Simulation summary

Compound  Space group  Case  Theory  Remark  Result  lab value
InPS4  I-4  under uniaxial strain of +3% in the [100] direction, other dimensions fixed  DFT-PBE  -  mh* (harmonic average over directions) 1.005 mₑ; strain energy per atom 1.882 meV atom⁻¹; σ (uniaxial, tension positive) 0.835 GPa  -
W2Mo2Se3Te5  Pm  ε_biax = +1.5% in the (001) plane  r2SCAN+D3(BJ)  -  near-Fermi-level density of states (DOS, window half-width ≈ 0.4 eV) 0.267 states/eV per atom; strain energy per atom 6.014 meV atom⁻¹; avg. in-plane stress (+ = tension) 2.639 GPa  -
MnFe3 intermetallic  P4/mmm  ε_biax = +3% in the (100) plane  DFT-PBEsol  -  cell parameter along the c axis 5.791 Å; ρ 8.357 g/cm³; mean NN distance 2.429 Å; minimum first-shell distance around Mn 2.424 Å; maximum distance from Mn to its first-shell neighbors 2.424 Å; out-of-plane strain normal to (100) -3.160 %  -
MgCu2 intermetallic  P6/mmm  in the unit cell of LaCu2  DFT-PBE  -  near-Fermi-level density of states (DOS, window half-width ≈ 0.2 eV) 0.378 states/eV per atom; average band velocity magnitude at EF 9.368 10⁵ m/s  -
Fe3CoPt3Ni5 intermetallic  Pmm2  -  DFT-r2SCAN  -  near-Fermi-level density of states (DOS, window half-width ≈ 0.4 eV) 0.556 states/eV per atom; spin polarization near EF -48.32 %; largest local spin magnetic moment μ_spin 3.323 μB  -
ZrSc5N6  C2/m  -  SCAN  -  near-Fermi-level density of states (DOS, window half-width ≈ 0.4 eV) 0.121 states/eV per atom  -
Hf2ZrNbO8  C222  -  MACE-MPA-0 (machine-learned potential)  -  atomic volume 14.2 Å³ per atom  -
InGaSSe  -  nanosheet  vdW-DF-cx  doubtful  IP 6.12 eV  -
YTaO4 (yttrium tantalate)  P21/c  -  DFT-PBE  -  ρ 7.249 g/cm³; mean NN distance 2.011 Å; unit-cell parameter a 7.610 Å; b-axis lattice constant 5.348 Å; cell parameter along the c axis 7.601 Å; conventional-cell β 98.59 °  YTaO4 (phase not stated): density 7.5 g/cm³ (Nb-activated phosphor)
ordered CdSe0.5Te0.5  R-3m  uniaxial strain ε = +1.2% along [0001]  WC  -  near-Fermi-level density of states (DOS, window half-width ≈ 0.2 eV) 0.311 states/eV per atom; average band velocity magnitude at EF 4.905 10⁵ m/s  -
Cd3CS  Pmmm  -  DFT-PBE  -  ρ 6.038 g/cm³; mean NN distance 2.377 Å; unit-cell parameter a 3.880 Å; b-axis lattice constant 4.233 Å; cell parameter along the c axis 6.383 Å; average S-site bond length (4 nearest neighbors) 2.673 Å  -
B2AlP2As  P3m1  -  PBE0  -  calculated VBM–CBM gap 1.98 eV  -
PtSTe  P-6m2  -  optB86b-vdW  -  near-Fermi-level density of states (DOS, window half-width ≈ 0.2 eV) 0.564 states/eV per atom  -
Ge3C  P-4m2  -  DFT-PBE  -  lowest zone-center optical phonon frequency (negative if imaginary) 95.50 cm-1  -
Au3Ag2Cu2Al2 intermetallic  P3m1  -  DFT-PBEsol  -  E_form -0.17 eV per atom  -
TiWC2  P4/mmm  -  SevenNet-0 (machine-learned potential)  -  shear modulus (VRH average) 92.71 GPa; Young's modulus (Voigt–Reuss–Hill average) 255.1 GPa; elastic stiffness constant C11 420.1 GPa; elastic stiffness constant C12 290.9 GPa; elastic stiffness constant C13 237.4 GPa; elastic stiffness constant C33 784.0 GPa  -
HfSnO4 (hafnium tin oxide)  P-4m2  -  GW (G0W0 from PBE)  -  calculated min. direct gap 3.315 eV  -
SiO2  Fddd  -  DFT-r2SCAN  -  mh* (harmonic average over directions) 2.416 mₑ  -
BaHf2O5 (barium hafnium oxide)  C2/m  -  MACE-MPA-0 (machine-learned potential)  -  atomic volume 15.3 Å³ per atom  -
Zr3TaTi4Si8 (zirconium tantalum titanium silicide)  Pmm2  -  DFT-PBEsol  -  calculated VBM–CBM gap 0.00 eV  -
cubic magnesium germanide  -  -  PW91  -  lowest zone-center optical phonon frequency (negative if imaginary) 208.6 cm-1  -
CuFe2Co2Ni7  P-4m2  +3.38% shear strain between [110] and [001]  DFT-PBE  -  net magnetization 1.03 Bohr magnetons per atom  -
Co2Ni2GeSi3  Pm  -  RPBE  -  atomic volume 12.7 Å³ per atom  -
YScInN3 (yttrium scandium indium nitride)  P3m1  -  PET-MAD-S 1.6 (machine-learned potential)  -  E_form -1.37 eV per atom  -